DFT results

rev-vdW-DF2 with spin-orbit coupling run on a stack of WS2, MoS2 and WS2 (bottom to top) in AbA BcB AbA stacking, sites lettered from the bottom, anions in capitals, strained to a common lattice (remark: not checked against measurements) finished: calculated electronic band gap = 1.1 eV
RPBE//rev-vdW-DF2 run on ZrI2 [Pmn21] (remark: on a k-mesh that can miss the band edges) finished: calculated electronic band gap = 0.3 eV [experiment: band gap 0.1 eV (β (WTe2 type), approximate, electrical)]
PBEsol run on polar orthorhombic (Pca21) Hf0.5Zr0.5O2 with Co on 3.12% of the cation sites and compensating vacancies on 1.56% of the O sites, stress-free, one quasi-random Zr16Hf15CoO63 cell (remark: not checked against measurements) finished: calculated electronic band gap (counting any defect levels) = 0.8 eV
HSE06 on r2SCAN+rVV10 geometries run on Y-doped polar orthorhombic Hf0.5Zr0.5O2 (Pca2₁) with Y on 6.25% of cation sites and charge-compensating vacancies on 1.56% of O sites, film orientation (111), biaxial strain -1%, one Hf15Zr15Y2O63 SQS, switching path: uniform, polar ↔ spacer layer swap finished: calculated electronic band gap (at the transition state) = 5.2 eV
HSE06 run on polar orthorhombic (Pca21) ZrO2 with Cd on 9.38% of the cation sites and compensating vacancies on 4.69% of the O sites, stress-free, one quasi-random Zr29Cd3O61 cell (remark: not checked against measurements; the polar phase is strongly distorted) finished: calculated electronic band gap (counting any defect levels) = 4.9 eV
G0W0@PBEsol on r2SCAN+rVV10 geometries run on rutile TiO2, (100) film clamped to the lattice of SnO2, space group Pnn2 (remark: not checked against measurements) finished: calculated electronic band gap = 3.9 eV
HSE06 on r2SCAN+rVV10 geometries run on B-substituted wurtzite GaN (8.33% cation-site substitution), ε = +1% (biaxial), (0001) film, Ga44B4N48 SQS supercell, collective wurtzite-to-wurtzite inversion via the layered-hexagonal geometry finished: calculated electronic band gap (at the transition state) = 3.4 eV
LDA run on ZrO2:Gd,Ti (antipolar Pbca, Gd = 6.25% of cations, Ti = 3.12% of cations, compensating V_O = 1.56% of O sites), fully relaxed, single Zr29Gd2TiO63 SQS (remark: not checked against measurements; 4f levels left out) finished: calculated electronic band gap (counting any defect levels) = 3.2 eV
PBEsol run on Sr-doped polar orthorhombic Hf0.5Zr0.5O2 (Pca2₁) with Sr on 3.12% of cation sites and charge-compensating vacancies on 1.56% of O sites, (111) film, εxx = εyy = +3%, single SQS cell (Zr16Hf15SrO63) (remark: not checked against measurements) finished: calculated electronic band gap (counting any defect levels) = 3.6 eV
rev-vdW-DF2 with spin-orbit coupling run on van der Waals stack of two oppositely oriented PtSe2 monolayers in the AbC AcB arrangement, out-of-plane pressure of 8 GPa, stacking labeled bottom to top, anions in uppercase (remark: not checked against measurements) finished: calculated electronic band gap = 0.2 eV
HSE06 on r2SCAN+rVV10 geometries run on Ca/Si co-substituted wurtzite GaN with cation-site fractions of 12.5% Ca and 12.5% Si, zero stress, single Ga36Ca6Si6N48 SQS, lowest-energy unconstrained switching path found, 48 f.u. reversed finished: calculated electronic band gap (at the transition state) = 2.6 eV
HSE06 run on monoclinic (P21/c) ZrO2 with Si on 6.25% of the cation sites, stress-free, one quasi-random Zr30Si2O64 cell (remark: not checked against measurements) finished: calculated electronic band gap (counting any defect levels) = 5.4 eV
HSE06 on r2SCAN+rVV10 geometries run on Ruddlesden-Popper Sr2TiO4, (001) film clamped to the lattice of SrMoO3, space group Fmm2 (remark: not checked against measurements) finished: calculated electronic band gap = 3.5 eV
rev-vdW-DF2 with spin-orbit coupling run on an antiparallel bilayer of SnS2 in AbC AcB stacking, under a vertical pressure of 2 GPa, sites lettered from the bottom, anions in capitals (remark: not checked against measurements) finished: calculated electronic band gap = 1.3 eV
r2SCAN run on Cd-doped polar orthorhombic Hf0.5Zr0.5O2 (Pca2₁) with Cd on 9.38% of cation sites and charge-compensating vacancies on 4.69% of O sites, fully relaxed, single Zr15Hf14Cd3O61 SQS (remark: not checked against measurements; the polar phase is strongly distorted; a more distorted form of the stress-free polar phase is lower) finished: calculated electronic band gap (counting any defect levels) = 3.8 eV
DD-PBE0 on r2SCAN+rVV10 geometries run on rutile TiO2, (100) film at -1% biaxial strain, space group Pnnm (remark: not checked against measurements) finished: calculated electronic band gap = 3.1 eV